HSE06+D3(BJ) run on Mo3S5Te (Cm, No. 8) finished: volume = 17.7 Å³/atom
DFT (r2SCAN) run on CsRb2BiF6 (R3), -1% biaxial strain in the (0001) plane finished: volume = 23.3 Å³/atom